{"compound": "LiNbVF6", "space_group": "P42nm", "method": "r²SCAN+U", "formation energy from the elements [eV per atom]": -3.03}
{"compound": "AsI3", "space_group": "P-1", "experiment": "AsI3 (R-3): formation enthalpy = -56.9 kJ/mol (298 K)", "method": "r²SCAN+D4", "formation energy from the elements [eV per atom]": -0.18}
{"compound": "Ti5SiAs2", "space_group": "Amm2", "method": "DFT-r2SCAN", "formation energy from the elements [eV per atom]": -0.92}
{"compound": "Li2NiFeO4", "space_group": "I-4m2", "method": "DFT-r2SCAN", "formation energy from the elements [eV per atom]": -1.70}